Calculated properties

rhombohedral B2PSb (#160), -1.5% uniaxial deformation along [0001] | PBE0@PBE | calculated bandgap energy: 1.6 eV
cubic Li3Sb (lithium antimonide) (#225), at a pressure of 1.5 GPa | SCAN | calculated bandgap energy: 1.0 eV [lab value: Li3Sb (β, Fm-3m) at ambient pressure: band gap = 1.25 eV]
cristobalite-type boron phosphate (#82), at a pressure of 16 GPa | DFT-PBEsol | calculated bandgap energy: 7.8 eV
hexagonal LuAuGe (#186), at a pressure of 4 GPa | PBE+SOC | calculated bandgap energy: 0.0 eV